Simulation summary

compound; symmetry; system; theory; remark; result
Zn2TeSe; No. 115; -; DFT-PBEsol; -; reciprocal of the direction-averaged inverse hole effective mass 0.194 m0
La2ScInO6; C2/m; -; hybrid DFT (HSE06); doubtful; reciprocal of the direction-averaged inverse hole effective mass 2.026 m0
Ba5Bi2OSe; No. 123; -; DFT (r2SCAN); -; "reciprocal of the direction-averaged inverse hole effective mass 0.235 m0; modulus of rigidity (Hill average) 20.92 GPa; Young's modulus (Voigt–Reuss–Hill average) 52.31 GPa; elastic stiffness coefficient c11 66.99 GPa; elastic stiffness coefficient c12 19.04 GPa"
HfGeO4; Cm; -; optPBE-vdW; doubtful; reciprocal of the direction-averaged inverse hole effective mass 7.287 m0
Cd2Mg3S3Se2; Imm2; -0.8% biaxial strain in the (010) plane; DFT-PBEsol; -; "reciprocal of the direction-averaged inverse hole effective mass 0.465 m0; strain energy 0.889 meV per atom; ⟨σ∥⟩ (tension positive) -0.644 GPa"
MgTe; No. 216; at 3 GPa; MGGAC; -; reciprocal of the direction-averaged inverse hole effective mass 0.531 m0
C16H4F6P2O2; No. 2; -; r2SCAN+rVV10; doubtful; reciprocal of the direction-averaged inverse hole effective mass 2.402 m0
Cs2AuH5; No. 107; (001) biaxial strain, ε∥ = -3%, ε⊥ = 0; DFT-PBEsol; -; "reciprocal of the direction-averaged inverse hole effective mass 1.074 m0; strain energy 4.080 meV per atom; ⟨σ∥⟩ (tension positive) -0.896 GPa"
CuC2N3; No. 63; sheared by +2.4% between the [001] and [100] axes; rev-vdW-DF2; doubtful; reciprocal of the direction-averaged inverse hole effective mass 1.090 m0
CsAlSe2; No. 15; -; DFT (LDA); -; reciprocal of the direction-averaged inverse hole effective mass 1.446 m0
C12H10CuN12; No. 2; (001) biaxial strain, ε∥ = +1.5%, ε⊥ = 0; rVV10; doubtful; reciprocal of the direction-averaged inverse hole effective mass 3.792 m0
Cs2Sb2TeSe3; No. 1; -; DFT (LDA); doubtful; reciprocal of the direction-averaged inverse hole effective mass 2.367 m0
Be4ZnS5; No. 119; -; mBJ; -; reciprocal of the direction-averaged inverse hole effective mass 0.713 m0
Na3Ag3As2; R-3m; -; DFT (r2SCAN); -; reciprocal of the direction-averaged inverse hole effective mass 0.290 m0
C16H4Cl4N4; No. 2; -; rVV10; doubtful; reciprocal of the direction-averaged inverse hole effective mass 1.197 m0
LiLa2FeO6; No. 148; -; DFT (r2SCAN); "not the ground state; doubtful"; reciprocal of the direction-averaged inverse hole effective mass 1.512 m0
Cu2CdSiS2Se2; No. 5; -; PBEsol+D3; -; reciprocal of the direction-averaged inverse hole effective mass 0.343 m0
SiSSe; P21/c; +2% uniaxial strain along [001]; rMS-RPBEl; doubtful; reciprocal of the direction-averaged inverse hole effective mass 2.272 m0
PbZrSe3; Pnma; -; DFT-PBEsol; -; reciprocal of the direction-averaged inverse hole effective mass 0.635 m0
Ba2TlPCl2; P-6m2; +1.5% biaxial strain in the (0001) plane; MS2; doubtful; reciprocal of the direction-averaged inverse hole effective mass 3.123 m0
CdAl2O4; No. 111; -; DFT-PBEsol; doubtful; reciprocal of the direction-averaged inverse hole effective mass 4.604 m0
C2F6Se; No. 11; at 3 GPa; r2SCAN+D3(BJ); doubtful; reciprocal of the direction-averaged inverse hole effective mass 6.118 m0
C13H10N4Se5; No. 5; -; r2SCAN+D3(BJ)-ATM; -; reciprocal of the direction-averaged inverse hole effective mass 1.212 m0
Cs2GeI4; No. 139; -; DFT (r2SCAN); -; "reciprocal of the direction-averaged inverse hole effective mass 0.139 m0; modulus of rigidity (Hill average) 6.22 GPa; Young's modulus (Voigt–Reuss–Hill average) 16.22 GPa; elastic stiffness coefficient c11 32.68 GPa; elastic stiffness coefficient c12 5.26 GPa"
C6HCl2N3O6; C2; at 1.5 GPa; rVV10; doubtful; reciprocal of the direction-averaged inverse hole effective mass 4.356 m0
Ba2SrIn3Si3H3; No. 146; -; DFT-PBEsol; -; "reciprocal of the direction-averaged inverse hole effective mass 0.554 m0; median photon energy hν for optical transitions 2.448 eV"
Ag3AsO3; No. 161; (0001) biaxial strain, ε∥ = +1.5%, ε⊥ = 0; DFT-PBEsol; -; "reciprocal of the direction-averaged inverse hole effective mass 1.181 m0; strain energy 2.693 meV per atom; ⟨σ∥⟩ (tension positive) 2.465 GPa"
mixed-valence perovskite CsAuBr3; -; (001) biaxial strain, ε∥ = -2.4%, ε⊥ = 0; DFT (r2SCAN); -; "reciprocal of the direction-averaged inverse hole effective mass 0.139 m0; strain energy 6.588 meV per atom; ⟨σ∥⟩ (tension positive) -1.310 GPa"
CaZrO3; No. 140; -; DFT-PBEsol; doubtful; reciprocal of the direction-averaged inverse hole effective mass 0.817 m0
Cd3Mg2STe4; No. 8; -; OFR2; doubtful; reciprocal of the direction-averaged inverse hole effective mass 0.335 m0
C6Cl2N2S4; P21/c; -1.2% biaxial strain in the (001) plane; r2SCAN+D3(BJ); doubtful; reciprocal of the direction-averaged inverse hole effective mass 3.429 m0
K2CaTa2O7; No. 139; -; r2SCAN+rVV10; -; reciprocal of the direction-averaged inverse hole effective mass 2.023 m0